DFT results

Q: What does r²SCAN give for the Si-C pair (Si on Cu's site and interstitial C) in Cu (Fm-3m) (108-site supercell, 1.84 Å apart, sharing no host neighbours, C beside 5 Cu)?
A: The change in total relaxation volume on association of the two defects is -0.1 Å^3, the max. displacement of a matrix atom is 0.15 Å, the partial charge on silicon from Bader analysis is 0.88 e, the shortest silicon-copper distance is 2.37 Å, the off-center displacement of Si is 0.30 Å and the partial charge on carbon from Bader analysis is -1.48 e.

Task: estimate the r²SCAN result for a pair of substitutional tantalum (replacing aluminum) and interstitial oxygen atoms in Al (aluminum) (Fm-3m) (supercell of 108 sites, pair distance 4.31 Å, 1 shared host neighbour, O with 4 neighbouring Al).
Answer: change in total relaxation volume on association of the two defects 0.6 Å^3, max. displacement of a matrix atom 0.16 Å, partial charge on tantalum from Bader analysis -1.03 e, shortest tantalum-aluminum distance 2.72 Å, off-center displacement of Ta 0.01 Å and partial charge on oxygen from Bader analysis -1.86 e